First-principles data

| formula | symmetry | functional | remark | net spin moment [μB/atom] |
|---|---|---|---|---|
| Sc$_{4}$SeS$_{4}$ | P-1 | r2SCAN | - | 0.0 |
| MnP-type RhAs | - | LDA | - | 0.0 |
| ScZr2C2N | Immm | r2SCAN | - | 0.0 |
| Pb12Ti11TcO36 | P4mm | r2SCAN | - | 0.0 |
| SnPbV$_{2}$Ti$_{7}$C$_{8}$ | P3m1 | r2SCAN | the magnetic order is undecided | 0.0 |
| Ti$_{3}$Sr$_{4}$GeO$_{12}$ | Im-3m | r2SCAN | - | 0.0 |
| MgAc$_{2}$GeO$_{6}$ | R-3 | r2SCAN | - | 0.0 |
| TaBi$_{2}$AgTe$_{2}$O$_{10}$ | P-1 | HSE06 | - | 0.0 |